DFT results

Task: estimate the DFT-HSE06 result for Tb6NiBr10 (P-1) (remark: 4f levels left out).
Answer: calculated energy band gap 0.78 eV

Q: What does DFT-HSE06 give for VCr (Fd-3m)?
A: The calculated energy band gap is 0.00 eV.